Calculated properties

[rVV10] triclinic C6H6AlIO2 (space group #2), at 1 GPa: calculated smallest direct gap = 2.864 eV